- hexagonal Sc$_{5}$Ge$_{3}$ (P6$_{3}$/mcm), Nb$_{\mathrm{Sc}}$ defect (8-fold site), 5% Nb substitution: vdW-DF3-opt1 density of states within about 0.4 eV of the Fermi level 0.718 states/eV per atom
- Hf2N2O (P21/m): HSE06 hybrid DFT theoretical band gap 2.29 eV